## monoclinic Ni₄Ge₃Si (001) surface (P2₁/m), without spin polarization
r²SCAN results
surface formation energy: 1.5 J/m²

## orthorhombic FeCd₁₁As₂₄ (C222)
r²SCAN+rVV10 results
mean atomic volume: 25 A^3/atom